First-principles data

[HSE06 ΔSCF] (0001) GaN capped with HfO₂, O atom (bonded to 1 N at 1.48 Å and 2 Hf at 2.35 to 2.40 Å; 1.5 Å from the defect's centre; 0.4 Å into the amorphous HfO2 from the interface at the N face (000-1) of GaN) at an N dangling bond (backed by three Ga) (charge +1; 0.9 Å into the GaN from the interface at the N face (000-1) of GaN) in a stack (remark: atoms' shifts narrowly missed their lab check; one small model of the interface; the defect has rebonded away from its first site): defect-induced shift in the O 1s binding energy of the same atom = 1.61 eV